Computed values

Compound; Case; Theory; Remark; Result
surface reaction HCl(ads) → Cl(ads) + H(ads) on Si-terminated t-MoSi2(112), t = tetragonal; -; harmonic transition-state theory on optB88-vdW//rev-vdW-DF2; the same calculation in rev-vdW-DF2 missed its lab check on barriers; "log10 of the forward rate constant in s⁻¹ (200 °C) 9.8; log10 of the forward rate constant in s⁻¹ (300 °C) 10.1; log10 of the forward rate constant in s⁻¹ (400 °C) 10.4; log10 of the backward rate constant in s⁻¹ (300 °C, per site at unit coverages) -4.3; log10 of the reaction probability per collision from the gas (300 °C) -1.4"
cation–anion codoped Pca2₁ ZrO2 (Al on 12.5% of cation sites, F on 6.25% of anion sites); stress-free, one quasi-random Zr28Al4O60F4 cell, single domain, axis 1 the long one and 3 along the polarization as counted from fluorite; DFT (PBEsol); "not checked against measurements; the polar phase is strongly distorted; a more distorted form of the stress-free polar phase is lower"; "elastic constant C11 233 GPa; elastic constant C22 348 GPa; elastic constant C33 340 GPa; elastic constant C23 124 GPa; elastic constant C13 63 GPa; elastic constant C12 99 GPa"